Computed values

We ran r2SCAN meta-GGA on La2Am in R-3m and found that its Am magnetic moment is 7.09 μ_B. We ran r2SCAN meta-GGA on Hf3Fe2In in P4/mmm and found that its Fe magnetic moment is 1.69 μ_B. We ran r²SCAN+U on Mn3O16P4Ti in Pm and found that its Ti magnetic moment is 0.04 μ_B. We ran r2SCAN meta-GGA on Ni9PtTi2 in P4/mmm and found that its Ti magnetic moment is -0.08 μ_B and its Pt magnetic moment is 0.17 μ_B.